First-principles data

When the Mössbauer hyperfine parameters of 193Ir in Sc₂Ir₅ZnB₂ (space group P4/mbm) is calculated with r²SCAN, the average Mössbauer isomer shift (IS) referenced to iridium metal is -0.14 mm/s.
We ran HSE on Ba₃Cu₂F₁₂ (space group Pnnm) and found that its computed smallest direct band-gap energy Eg,dir is 3.16 eV.
We ran r²SCAN on Ba₂ZnGa (space group P2₁/m) and found that its heat of formation is -0.34 eV per atom.
We ran r2SCAN+U on MnVSb2O8 (space group Cmmm) and found that its electron effective mass m* is 4.80 m₀.
We ran r²SCAN on Sc5NiCu4 (space group P4/mmm) and found that its (ρλ)_max (worst transport axis) is 14.4 ×10⁻¹⁶ Ω m².
We ran r²SCAN on YTi₅ (space group P6̄2m) and found that its electric field gradient Vzz at Y is 3.93 ×10²¹ V/m² and its (Vxx − Vyy)/Vzz at the Y site is 0.23.
We ran r²SCAN on the Mössbauer hyperfine parameters of 119Sn in Pd₈SnTe₂ (space group C2/m) and found that its Sn isomer shift δ (vs. CaSnO₃ or SnO₂) is 1.56 mm/s, its quadrupolar splitting for Sn is 0.52 mm/s, its electric field gradient Vzz at Sn is -6.02 ×10²¹ V/m² and its (Vxx − Vyy)/Vzz at the Sn site is 0.45.
We ran r²SCAN on the Mössbauer hyperfine parameters of 119Sn in SrAgGaSn₂ (space group I4̄m2) and found that its Sn isomer shift δ (vs. CaSnO₃ or SnO₂) is 1.94 mm/s, its quadrupolar splitting for Sn is 0.97 mm/s, its electric field gradient Vzz at Sn is -11.7 ×10²¹ V/m² and its (Vxx − Vyy)/Vzz at the Sn site is 0.08.